Q: What does PBEsol give for Zr3CS2 (#166)?
A: The net moment is 0.0 μB per atom.

Q: What does PBEsol give for Al2SnTe4 (R-3m)?
A: The net moment is 0.0 μB per atom.